First-principles data

With SevenNet-l3i5 (machine-learned potential), we obtain for Nb2MoCo (P4/mmm) a lowest optical phonon at the zone centre (negative if imaginary) of 50.65 cm⁻¹. Calculations on Mg2InN (R-3m) with PET-OMat-S (machine-learned potential) yield a lowest optical phonon at the zone centre (negative if imaginary) of 40.70 cm⁻¹. With DFT (PBEsol), we obtain for Ba2Au6Ge3 (P-62m) a lowest optical phonon at the zone centre (negative if imaginary) of 34.78 cm⁻¹. With SevenNet-0 (machine-learned potential), we obtain for ZrRhAg2 (I4/mmm) a lowest optical phonon at the zone centre (negative if imaginary) of 80.81 cm⁻¹. Calculations on HfVO4 (P2_1/c) with CHGNet 0.3.0 (machine-learned potential) yield a lowest optical phonon at the zone centre (negative if imaginary) of 51.68 cm⁻¹. With DFT (PBEsol), we obtain for MnCo2 (Cmcm) a lowest optical phonon at the zone centre (negative if imaginary) of 155.4 cm⁻¹. Calculations on HfTi7N4 (Imm2) with DFT (PBEsol) yield a lowest optical phonon at the zone centre (negative if imaginary) of 65.96 cm⁻¹. Calculations on LaAuZn2Si (Imm2) with DFT (PBEsol) yield a lowest optical phonon at the zone centre (negative if imaginary) of 64.81 cm⁻¹.